Calculated properties

Q: What does DFT (r2SCAN) give for Ca2Pt2ZnAl [Ibam, no. 72]?
A: The real dielectric function ε1(633 nm) is -7.3 and the dielectric loss factor ε″ at 633 nm wavelength is 20.

Task: estimate the DFT (r2SCAN) result for Sc8GeAs3Te4 [R-3m].
Answer: average QTAIM charge of Sc 1.61 e, average QTAIM charge of Ge -1.99 e, average QTAIM charge of As -1.86 e and average QTAIM charge of Te -1.33 e